Crystal	System	Method	Remark	Ionization potential [eV]
InSbSeTe2	nanosheet, using the BiSbSeTe2 cell parameters	PBE	doubtful	5.1
W2S3Se	sheet, -0.5% uniaxial strain in its plane, at right angles to a shortest lattice vector	r2SCAN	doubtful	5.5